Computed values

alpha-quartz SiO2, defect pair of the O vacancy and a Ge-on-Si substitution, charge -1, spin 1/2, about C1 symmetry, nucleus: O with 2 Si at 1.60 to 1.64 Å, 3.71 Å from the atom with the most spin by r2SCAN on HSE06 geometries (remark: a lower, rearranged state exists; in a test radical the isotropic part was over 25% off the all-electron value) => isotropic ¹⁷O hyperfine coupling a -69.7 MHz, axial ¹⁷O hyperfine coupling b (A∥ = a + 2b) -9.95 MHz